DFT results

Compound & Space group & Case & Method & Distance between the Ga-As neighbours that the load stretches most (at 17.5% shear strain) [Å] & Distance between the Ga-As neighbours that the load stretches most (at 21% shear strain) [Å] & Distance between the Ga-As neighbours that the load stretches most (at 24.5% shear strain) [Å] & Distance between the Ga-As neighbours that the load stretches most (at 28% shear strain) [Å] & Distance between the Ga-As neighbours that the load stretches most (at 31.5% shear strain) [Å] & Distance between the Ga-As neighbours that the load stretches most (at 35% shear strain) [Å] \\
\hline
GaAs & F-43m & in shear on (111) along [11-2], other stresses relaxed & r²SCAN & 2.482 & 2.492 & 2.504 & 2.515 & 2.525 & 2.536 \\